Simulation summary

- CsRbPb2STe2 [Cm]: vdW-DF3-opt2 formation energy per atom -0.72 eV/atom
- tetragonal HfTa2CN2 [No. 107]: r2SCAN+D3(BJ)+SOC formation energy per atom -1.26 eV/atom
- YNi3ZnAl [P2/m]: r2SCAN meta-GGA formation energy per atom -0.49 eV/atom
- orthorhombic FeNbO4 [No. 65]: DFT-LDA (remark: not the ground state; doubtful: it includes the strain energy of another functional's geometry) formation energy per atom -2.29 eV/atom